Calculated properties

crystal; case; method; CQ(⁶⁹Ga) [MHz]; asymmetry parameter of the electric-field-gradient (EFG) tensor; spin-up minus spin-down electron count in the atom's Voronoi cell [electrons]; integrated s spin density inside the atomic PAW sphere [electrons]; p-projected spin magnetization within the atom's PAW sphere [electrons]; d-orbital spin population in the atom's PAW sphere [electrons]
wurtzite gallium(III) nitride; Mo at the Ga position, charge +2, spin 1/2, about Cs symmetry, nucleus: Ga with 4 N at 1.91 to 2.02 Å, 3.25 Å from the atom with the most spin, mean of 2 alike; HSE06 hybrid DFT; 27.3; 0.26; 0.009; 0.003; 0.007; 0.001